DFT results

crystal & space group & theory & remark & energy of mixing from NiMn and CoMn in the Pm-3m structure [meV/atom] \\
\hline
CoNiMn$_{2}$ & P4/mmm & RPA@PBEsol & doubtful: it includes the strain energy of another functional's geometry & -31.28 \\